According to DFT (PBE), a sheet of CrSiTeS$_{2}$ (remark: not the ground state) has a formation energy per atom of -0.45 eV per atom.

According to DFT (PBEsol), SnGeO4 in Cmmm has a lattice parameter a of 6.450 Å, a unit-cell parameter b of 6.562 Å and a c-axis length of 3.061 Å.